{"compound": "S at the Σ5 symmetric tilt GB in bcc W with boundary plane (310) and tilt axis [001]", "system": "interstitial solute, areal density 3.15 nm⁻²", "method": "LAK + Landauer transport", "remark": "the same calculation in r2SCAN missed its lab check on pure metals' clean boundaries; the solute changed the boundary's structure; the functionals differ widely on the added resistance; may not be converged", "added area-specific resistance vs. the undoped boundary [fΩ m²]": 0.1, "resistance–area product (RA) [fΩ m²]": 1.39, "mean probability of electron backscattering at the interface [%]": 51.5, "ballistic Landauer conductance per unit area [×10¹⁵ S/m²]": 0.3712}